PBEsol ΔSCF on r²SCAN+rVV10 geometries gives a surface Ga atom (bonded to 3 O, and to C of the adsorbate; 1.9 Å below the adsorbate-free surface's top heavy atom) beside intact adsorbed hexafluorobutadiene on clean amorphous InGaZnO4 surface (adsorption density 0.86 nm⁻²) (remark: its lab check passed, but had no case like this; one small patch, and a learned potential made the glass; a bond of the surface opens) a Ga 2p3/2 CLS relative to the substrate component of -0.11 eV.